compound & symmetry & case & functional & result \\
\hline
Cs2 In2 Sb3 & P2_1/c, #14 & - & DFT-HSE06 & theoretical VBM–CBM gap 1.48 eV \\
1T-SiTe2 & - & - & r2SCAN+rVV10 & magnetic moment 0.00 μ_B/atom \\
Al3 Ir1 & P6_3/mmc, #194 & (10-10) slab & DFT-r2SCAN & work function φ 3.73 eV \\
ordered Ta0.5Nb0.5O2 & I4_1, #80 & - & DFT-r2SCAN & ρ 8.00 g/cc; decomposition energy (negative if stable) 47 meV per atom; energy of cohesion 7.13 eV/atom \\
Ag1 Ir1 La4 & F-43m, #216 & neutral Ir-site vacancy, Ir-rich limit & DFT-r2SCAN & defect formation enthalpy ΔH_f 2.58 eV \\
C1 N1 Ta4 & C2/m, #12 & (1 1 1) slab & the study of adsorption in HSE06 (starting from r2SCAN's structures) & hydrogen adsorption energy calculated with the HSE06 hybrid functional -1.13 eV; nitrogen adsorption energy calculated with the HSE06 hybrid functional -2.49 eV; E_ads(H) − E_ads(N) (HSE06) 1.36 eV \\
C2 N2 S2 Sr1 & C2/c, #15 & - & DD-RSH-CAM with spin-orbit coupling & theoretical VBM–CBM gap 6.52 eV \\
Pd3 Rh3 Zr2 & Pmmm, #47 & (1 1 2) slab & RPBE & ΔE_ads(CO) at the RPBE level -2.112 eV \\
Sr4BiRuV6O22 & P1 & - & DFT-r2SCAN & formation energy -2.66 eV/atom \\
Ba2 In2 O5 & P2_1/c, #14 & - & DFT-r2SCAN & formation energy -2.13 eV/atom \\
Ni1 Ti2 & Fd-3m, #227 & (3 1 1) slab & DFT-r2SCAN & surface energy σ 2.21 J/m^2 \\
Ru3 Ta1 & Pm-3m, #221 & (1 1 1) slab & learned potential, on a structure that it relaxed and DFT didn't & ML-potential ΔE_ads(CO) on the ML-relaxed, not DFT-relaxed, structure -1.76 eV \\